Simulation summary

Compound, Symmetry, System, Functional, Remark, Result
CaMn₂P₂, "I4/mmm, No. 139", moments aligned ferromagnetically, LDA, doubtful: it includes the strain energy of another functional's geometry, E_form -0.87 eV atom⁻¹
BaSeCl, C2/m, on the lattice of BaSCl, sX-LDA, -, computed VBM–CBM gap 2.38 eV
ScNbO₄, "Cmmm, No. 65", +1.6% uniaxial deformation along [100], LDA, -, electron effective mass 0.80 m0
UCuSb₂, "P4/nmm, No. 129", -, HSE06, -, net magnetization 0.59 μB/atom
Zr₈Co₂N, "C2/m, No. 12", +1.2% uniaxial deformation along [010], PBEsol, -, "energy relative to the unstrained structure 1.156 meV/atom; σ (uniaxial, tension positive) 1.835 GPa"
Pb2MgSTeSe, Cm, -, optPBE-vdW, doubtful, electron effective mass 0.25 m0
Fr₂NiH₄, "I4/mmm, No. 139", at a pressure of 4.5 GPa, r²SCAN+rVV10, -, V/N 18.9 Å3/atom
Sc2Ge2O5, P-3m1, -, GW (G₀W₀@r²SCAN), -, photon energy at which the absorption coefficient reaches 10 μm⁻¹ 1.696 eV; 589 nm reflectivity 21.88 %; refractive index at 589 nm 2.667; extinction coefficient at 589 nm 0.458; refractive index at 193 nm 2.502; extinction coefficient at 193 nm 2.007